{"formula": "cuprite (cuprous oxide)", "case": "(111) slab, 9.8 Å film", "xc": "MACE-MPA-0+D3(BJ) (machine-learned potential)", "surface energy [J/m²]": 1.18}